Q: What does harmonic transition-state theory on r2SCAN+rVV10//rev-vdW-DF2 give for the reaction PhMe* → cyclo[C(CH2)CHCHCHCHCH]* + H* on Mo(110) (remark: the same calculation in rev-vdW-DF2 missed its lab check on barriers)?
A: The log10 of the forward rate constant in s⁻¹ at 200 °C is 11.6, the log10 of the forward rate constant in s⁻¹ at 300 °C is 11.8, the log10 of the forward rate constant in s⁻¹ at 400 °C is 12.0, the log10 of the reverse rate coefficient in s⁻¹ per surface site at 300 °C, for unit coverages of the reacting species is 3.0 and the log10 of the fraction of gas-phase collisions with the surface that lead to reaction at 300 °C is 0.0.